SnGeBi2Sb2Te8 (P2) by PW91 (remark: doubtful: it includes the strain energy of another functional's geometry) => GeBiSbTe$_4$–SnBiSbTe$_4$ mixing energy (P2 endmembers as reference) 2.602 meV per atom